Q: What does r2SCAN meta-GGA give for an O atom (bonded to 2 In and 1 Zn; to 3 In and 1 Zn without the defect; 3.35 Å from the defect) at an O vacancy (charge 0; the missing O was bonded to 2 In, 1 Ga and 1 Zn; nearest metals Zn at 1.5 Å, Ga at 1.6 Å, In at 2.7 Å, In at 2.7 Å and Zn at 3.2 Å) in amorphous In-Ga-Zn-O (In:Ga:Zn = 2:1:2) (remark: not checked against measurements; a learned potential made the glass; with the core hole its sign may differ)?
A: The initial-state O 1s core-level binding energy shift relative to the O average in the defect-free film is -0.59 eV and the initial-state oxygen 1s core-electron binding energy minus that of the same atom without the defect is -0.06 eV.